Computed values

(101)-oriented alpha-cristobalite SiO2 with 4.9 Q3 Si-OH surface sites per nm², band of the bend of OH bonded to Si (mixed with the motion of the slab's own bonds; the lower in wavenumber of 2 such; one mode per cell) at the reacting site after the step O-HfBr3* + NH3 → O-HfBr2(NH2)* + HBr (earlier: HfBr4 binds at O-H and loses Br as HBr), simulation cell of 1.6 nm² by rev-vdW-DF2 (remark: such values missed their lab check in r2SCAN+rVV10; the product may have lower forms; less sure, as it couples to atoms that were held) → harmonic frequency 848 cm^-1
perovskite compound BaTiO3, (001) film clamped to the lattice of LaNiO3, space group P4mm, pseudocubic axes a ≤ b, single domain at 0 K and fixed strain by r²SCAN+rVV10 with PBEsol's Born charges and ε∞ (remark: this method missed its lab check; the cell is polar, so this may be a frozen ferroelectric's response) → out-of-plane εr between E = −1 and +1 MV/cm 16.2, induced out-of-plane polarisation at a field of 1 MV/cm 1.34 μC/cm2, out-of-plane Wst at 1 MV/cm 0.67 J/cm³
a bilayer of HfSSe (S-Hf-Se from the bottom) on HfSe2 in AbC BcA stacking, sites lettered from the bottom, anions in capitals, strained to a common lattice by HSE06 on r²SCAN+rVV10 geometries (remark: not checked against measurements) → VB edge position at Γ relative to E_vac on the upper side -6.074 eV, share of the VBM partial charge density in layer 1 from the bottom 99 %, share of the VBM partial charge density in layer 2 from the bottom 1 %, CBM energy at the M point referenced to the top-surface vacuum level -4.995 eV, contribution of layer 1 from the bottom to the conduction band minimum 68 %, contribution of layer 2 from the bottom to the conduction band minimum 32 %
additional gold atom in the amorphous La2O3 matrix, in charge state -1, EF = (E_VBM + E_CBM)/2, averaged over the most favourable site per cell by r²SCAN (remark: not checked against measurements; a learned potential made the glass; the glass settled further in some cells) → solution energy referenced to bulk Au 1.19 eV, dissolution energy with respect to a free Au atom -2.24 eV
HfC (space group Fm-3m), Cl trapped at a vacancy of C, Cl next to 6 Hf by r²SCAN → shortest Cl-Hf interatomic distance 2.51 Å, off-centre distance of chlorine from the closest ideal carbon site (vacated) 0.00 Å
Ta on Mo's site beside a vacancy of S in free-standing monolayer 2H-MoS2 by dielectric-dependent range-separated hybrid r²SCAN (remark: a charge is only barely stable; such values missed their lab check) → (0/+) defect level above the top of the valence band 0.13 eV, (0/+) defect level below the bottom of the conduction band 2.62 eV, CTL (+1/0) w.r.t. vacuum -6.53 eV
polar orthorhombic (Pca21) Hf0.5Zr0.5O2 with Sc on 12.5% of the cation sites and compensating vacancies on 3.12% of the O sites, (111) film at +2% biaxial strain, one quasi-random Hf14Zr14Sc4O62 cell, uniform polarization reversal with oxygen crossing the cation planes, through Pbcm by r²SCAN+rVV10 (remark: this method missed its lab check; the polar phase is strongly distorted; real films switch at far lower fields) → theoretical intrinsic coercivity from the steepest slope of the polarization-reversal path, forward 22.4 MV/cm, intrinsic switching field from the maximum slope of the energy path, backward 15.4 MV/cm
baddeleyite (ZrO2), N replacing O next to Y replacing Zr, charge -1, spin 1/2, on the O site with 4 Zr at a mean 2.21 Å, about C1 symmetry, nucleus: O with 3 Zr at 2.14 to 2.21 Å and 1 Y at 2.25 Å, 2.75 Å from the atom with the most spin by r²SCAN on HSE06 geometries (remark: this charge is never the stable one; in a test radical the isotropic part was over 25% off the all-electron value) → isotropic part of the ¹⁷O hyperfine tensor -7.49 MHz, ¹⁷O anisotropic hfi parameter (A∥ − a)/2 -4.47 MHz
anatase (TiO2), Al replacing Ti next to Y replacing Ti, charge -1, spin 1/2, about Cs symmetry, nucleus: Al with 6 O at 1.85 to 2.03 Å, part of the defect, 2.03 Å from the atom with the most spin by HSE (remark: this charge is never the stable one; the isotropic part lacks core polarization) → isotropic ²⁷Al HFCC -13.1 MHz, ²⁷Al dipolar hyperfine coupling b (A∥ = a_iso + 2b) 1.01 MHz
HfSiO4 (space group I41/amd), P on Si's site next to a vacancy of Si, charge 0, spin 1/2, about C1 symmetry, nucleus: O with 1 O at 1.31 Å and 2 Hf at 2.18 to 2.29 Å, 1.31 Å from the atom with the most spin by r²SCAN on HSE06 geometries (remark: in a test radical the isotropic part was over 25% off the all-electron value) → isotropic part of the ¹⁷O hyperfine tensor -38.9 MHz, ¹⁷O anisotropic hfi parameter (A∥ − a)/2 -47.7 MHz
W2N (tungsten nitride) (space group I41/amd), suspended 0.48 nm diameter [001]-oriented nanowire, 12 atoms/cell, cell formula W8N4 by PBEsol on rescaled r²SCAN geometries (remark: functionals differ widely on its moments) → broadened density of states at the Fermi level (EF in the band gap) 1.09 states/(eV atom)
clean α-Al2O3(0001) surface, F atom (bonded to Al of the surface) of intact adsorbed SF4, θ = 0.73 nm⁻² by PBEsol ΔSCF on r²SCAN+rVV10 geometries (remark: not checked against measurements; partly dissociated, with a bond stretched by over 18%; at best metastable, as a reacted form is lower; less sure, as electrons probably drifted into a level that the hole pulls down) → F 1s core-level shift relative to F bonded to S in gas-phase SF4 (heavy-atom neighbor at 1.66 Å) -1.99 eV
zinc-blende GaP (space group F-43m), Hf replacing Ga, energetically preferred configuration in each charge state by HSE (remark: a charge isn't stable at this strain; not checked against measurements) → change in defect formation energy at -2% biaxial strain in the (001) plane, most favorable orientation, charge state -1, Fermi level at the VBM 36 meV, change in defect formation energy at +2% biaxial strain in the (001) plane, most favorable orientation, charge state -1, Fermi level at the VBM -288 meV
gaseous Ti(NHtBu)(OMe)3, name: (tert-butylamido)trimethoxotitanium by ωB97M-V//ωB97X-D3(BJ) (remark: not checked against measurements) → IE_v 8.24 eV, adiabatic ionization energy 7.37 eV, electron affinity (adiabatic) 0.56 eV, anion VDE 1.32 eV
gas-phase dissociative ionization e⁻ + BMe2(Me-amd) → BMe2 + Me-amd⁺ (rearranged) + 2 e⁻, Me-amd: N,N'-dimethylacetamidinato by ωB97M-V//ωB97X-D3(BJ) (remark: not checked against measurements) → thermochemical threshold Eth(0 K) 13.33 eV
hexagonal CdS, interstitial Ag atom, μi = μi(pure element) for every species by HSE (remark: a lower state may be missing; not checked against measurements) → ΔHf (EF = E_VBM + Eg/2) 0.82 eV, defect charge state q (EF at midgap) 1 e, E_form at the VBM (q = +1) -0.29 eV
intermediate in the aqueous cleavage of the Ti-N bond of TiF3-NHTi(OH)3 (a cluster model of the oxidised surface of a nitride of Ti) by HF, 3 further explicit waters, etchant at 1 mol/L, a path on which the metal first binds the new group; at this point: with the bond whole and a new group other than water on the metal by ωB97M-V/SMD//B3LYP-D4 → Wiberg bond order between the central Ti and the leaving N 0.41, IAO partial charge of the central Ti 1.64 e, IAO-derived partial atomic charge on the N being displaced -0.94 e, Wiberg bond order (WBO) of the new titanium–oxygen bond 0.35
polar orthorhombic (Pca21) ZrO2 with In on 6.25% of the cation sites and compensating vacancies on 1.56% of the O sites, (001) film at -2% biaxial strain, one quasi-random Zr30In2O63 cell, uniform polarization reversal with oxygen crossing the cation planes, through Pbcm by HSE06 on r²SCAN+rVV10 geometries (remark: not checked against measurements) → polarisation switching barrier 156.8 meV per formula unit
amorphous phase of Nb2O5, reaction Nb-O + H2S → Nb-SH + H-O of one molecule with one Nb-O bond, single reaction site picked for a low TS: breaking bond 2.01 Å, first shell of attacked Nb 5 O, first shell of leaving O 2 Nb, angle at leaving atom 151° by r²SCAN+rVV10 (remark: barely checked against measurements; a learned potential made the glass; other bonds change too; probably about 0.2 eV too low, to judge by coupled cluster on molecules; the search is unsure in glasses with a metal; the attacked bond doesn't fully break) → transition-state energy relative to the gas-phase molecule and pristine glass 0.09 eV, reaction barrier measured from the molecule's most stable state beside the bond 0.40 eV
SiH3SiH2 adsorbed on the Cp-precovered, Co/Si-terminated CoSi(100) surface (1.9 Cp/nm²), A = 1.56 nm² by rev-vdW-DF2 (remark: this method missed its lab check on clean surfaces; the clean surface's cell may differ in width) → adsorption energy relative to that on the clean surface (positive = destabilized) -0.01 eV
Pca2₁ HfO2 with Sc on 6.25% and Mo on 3.12% of the cation sites, stress-free, one Hf29Sc2MoO64 SQS, homogeneous ferroelectric reversal along the tetragonal-mediated path by r²SCAN (remark: the same calculation in r2SCAN+rVV10 missed its lab check; real films switch at far lower fields) → theoretical intrinsic coercivity from the steepest slope of the polarization-reversal path, forward 14.7 MV/cm, intrinsic switching field from the maximum slope of the energy path, backward 16.3 MV/cm
SiCl4* dissociation into SiCl3* and Cl* on the Si-terminated (112) surface of tetragonal WSi2 with 7.2 preadsorbed N atoms per nm², A = 1.24 nm² by harmonic transition-state theory on r²SCAN+rVV10//rev-vdW-DF2 (remark: the same calculation in rev-vdW-DF2 missed its lab check on clean surfaces' barriers; the surface itself rearranges; the barrier may be too high, as the path starts above the reactants' lowest state; the saddle has no imaginary mode on a rigid slab; the layer rearranges into a higher form than its reference, and a lower one may exist) → log10 of the forward rate constant in s⁻¹ at 200 °C -4.3, log10 of the forward rate constant in s⁻¹ at 300 °C -1.4, log10 of the forward rate constant in s⁻¹ at 400 °C 0.7, log10 of the reverse reaction rate per site in s⁻¹ at unit coverages and 300 °C -12.5
inward diffusion of H at the Ti(0001) surface, 1.9 H atoms/nm², from its most stable site up to 2.15 Å deep to that 2.15 to 4.3 Å deep by RPBE on rescaled rev-vdW-DF2 geometries (remark: the same calculation in rev-vdW-DF2 missed its lab check; magnetic, but relaxed without spin) → overall electronic energy barrier (w/o ZPVE) 0.48 eV
single sodium atom on the (110) face of tantalum by transition-state theory on RPBE (remark: the same calculation in r2SCAN+rVV10 missed its lab check on barriers; the prefactor is assumed, and may be tenfold off; only a scale, as the barrier is under 3 kT) → single-path hopping rate in the most favorable direction at 25 °C 1.7e+12 s⁻¹, single-path hopping rate in the most favorable direction at 100 °C 2.8e+12 s⁻¹, single-path hopping rate in the most favorable direction at 250 °C 5.2e+12 s⁻¹, single-path hopping rate in the most favorable direction at 400 °C 7.9e+12 s⁻¹